DFT results

r2SCAN+rVV10 gives a surface Cu atom (bonded to 8 Cu, and to Cl of the adsorbate; 0.1 Å above the adsorbate-free surface's top heavy atom; one of 4 alike) beside adsorbed atomic Cl on adsorbate-free Cu (100) facet (0.99 nm⁻² coverage) a Cu-Cu bond length (min) of 2.47 Å, a maximum bond distance r_max(Cu–Cu) of 2.58 Å and a bond length between surface Cu and adsorbate Cl of 2.45 Å.